First-principles data

Q: What does r2SCAN+rVV10 give for the reaction Ga(C2H5)3(g) → Ga(C2H5)2* + C2H5* (dissociative adsorption; Ga(C2H5)2 goes to the N atom and C2H5 to the In atom) at two bonded surface atoms (bare In and bare N) on clean (101̄0) face of InN (surface supercell of 1.61 nm²)?
A: The Ga-N internuclear distance across the new bond in the optimized product structure is 1.88 Å and the C-In internuclear distance across the new bond in the optimized product structure is 2.19 Å.